{"formula": "amorphous indium gallium zinc oxide with an atomic ratio of In:Ga:Zn = 1:1:4", "case": "O atom (bonded to 4 Zn at 1.95 to 2.01 Å), defect-free, melt-quenched sample 1", "xc": "r2SCAN with semicore states", "remark": "such values missed their lab check; a learned potential made the glass; the sign means little, as η is near 1", "nuclear quadrupole coupling constant C_Q of ¹⁷O [MHz]": 2.45}
{"formula": "anatase TiO2(101) covered with 10.3 F per nm²", "case": "ligand transfer F* + Si(CH3)4 → CH3* + SiF(CH3)3, which hands CH3 to a top Ti atom (originally bonded to 4 O and 2 F), cell area 1.16 nm²", "xc": "rev-vdW-DF2//r2SCAN+rVV10", "remark": "r2SCAN+rVV10 missed its lab check on barriers", "intrinsic barrier from the adsorbed state [eV]": 2.00, "transition-state energy vs. reactants at infinite separation [eV]": 1.71, "reverse barrier from the adsorbed products [eV]": 1.64, "largest cumulative energy rise from any state to a later one on the reaction and desorption pathway [eV]": 2.00}
{"formula": "a single Cu adatom on Mo(110), with half a layer of O in threefold hollows (2×1)", "case": "unreacted with the surface", "xc": "RPBE", "remark": "the same calculation in r2SCAN+rVV10 missed its lab check", "single-atom adsorption strength relative to the gas-phase atom (higher = more strongly bound) [eV]": 2.15}
{"formula": "diamond cubic Si", "sg": "Fd-3m", "case": "Cl on Si's site, charge +2, spin 1/2, about C2v symmetry, nucleus: Si with 4 Si at 2.35 to 2.36 Å, 3.89 Å from the atom with the most spin, mean of 2 alike", "xc": "hybrid DFT (HSE06)", "remark": "the isotropic part lacks core polarization", "Fermi-contact hyperfine coupling a for silicon-29 [MHz]": -9.24, "axial spin-dipolar term b of the ²⁹Si A-tensor (A∥ = a_iso + 2b) [MHz]": -0.81}
{"formula": "BCl3 on TiN(111) capped by 1 ML O in the N lattice sites of the next layer", "case": "associative (non-dissociative) adsorption at 1.08 nm⁻²", "xc": "rev-vdW-DF2", "remark": "not checked against measurements; an idealized termination", "adsorbate binding energy E_b (more negative = stronger binding) [eV]": -0.34}
{"formula": "amorphous GaZnO_x (Ga/Zn = 1/5)", "case": "O atom (bonded to 3 Zn; 3.13 Å from the defect) at interstitial H (charge -1; as H on metal; nearest metals Ga at 1.6 Å, Zn at 2.0 Å, Zn at 2.8 Å, Zn at 2.9 Å and Zn at 3.1 Å)", "xc": "HSE06 on r2SCAN geometries", "remark": "such values missed their lab check; a learned potential made the glass; usually not the lowest form at this charge; includes a lasting rearrangement of the glass", "nuclear quadrupole coupling constant C_Q of ¹⁷O [MHz]": 4.59}
{"formula": "the reaction Ru(tmm)* → Ru(CH2C(CH)CH2)* + H* on Ru(10-15)", "case": "tmm: trimethylenemethane", "xc": "optB88-vdW//rev-vdW-DF2", "remark": "this method puts whole depositions too far uphill", "ΔE_rxn (species adsorbed separately) [eV]": -0.12}
{"formula": "Ti3SiC2", "sg": "P63/mmc", "case": "Ru migration by the vacancy mechanism, on Si's site, paired with a vacancy of Si", "xc": "DFT (r2SCAN)", "ruthenium Bader net charge in the minimum-energy state [e]": -1.19, "m_Ru, lowest-energy state [μB]": 0.0, "defect relaxation volume in the ground state [Å³]": 5.4, "shortest Ru–Si interatomic distance in the most stable configuration [Å]": 2.69, "shortest Ru–Ti interatomic distance in the most stable configuration [Å]": 2.75}
{"formula": "reaction Al(Me-amd)* → Al* + Me-amd* on Al/Ir-terminated IrAl(110)", "case": "Me-amd: N,N'-dimethylacetamidinate", "xc": "harmonic transition-state theory on optB88-vdW//rev-vdW-DF2", "remark": "the same calculation in rev-vdW-DF2 missed its lab check on barriers; the saddle has no imaginary mode on a rigid slab; DFT didn't follow the whole path", "decadic logarithm of the forward rate coefficient in s⁻¹ at 200 °C": -3.1, "decadic logarithm of the forward rate coefficient in s⁻¹ at 300 °C": -0.7, "decadic logarithm of the forward rate coefficient in s⁻¹ at 400 °C": 0.9, "base-10 logarithm of the per-site reverse rate constant in s⁻¹ at 300 °C and unit coverages": 11.0}
{"formula": "Ag", "sg": "Fm-3m", "case": "free-standing 0.41 nm thick (100) film, 2 atomic layers", "xc": "PBEsol on rescaled r2SCAN geometries", "N(E_F) [states/(eV atom)]": 0.316}
{"formula": "Zr5SiSb3", "sg": "No. 193", "case": "r²SCAN geometry", "xc": "r2SCAN + Boltzmann transport with a constant mean free path", "remark": "not checked against measurements", "relative resistivity change in a transverse magnetic field (orbital effect, averaged over three axes, B times mean free path of 100 T nm) [%]": 4.7, "relative resistivity change in a transverse magnetic field (orbital effect, averaged over three axes, B times mean free path of 1000 T nm) [%]": 88, "orbital Δρ/ρ (B ∥ I, three-axis average, Bℓ = 100 T nm) [%]": 2.5, "orbital Δρ/ρ (B ∥ I, three-axis average, Bℓ = 1000 T nm) [%]": 36}
{"formula": "Ru substituting for Al at the Σ5 (310)[001] symmetric tilt grain boundary in CsCl-type RuAl", "case": "1.18 solute atoms per nm²", "xc": "DFT (r2SCAN)", "nearest-neighbour Ru–Al spacing (minimum) [Å]": 2.39, "minimum Ru-Ru distance [Å]": 2.63, "Bader-analysis charge state of the ruthenium solute (negative = electrons gained) [e]": -0.90, "Δδ_n (normal expansion, relative to clean GB) [Å]": 0.00}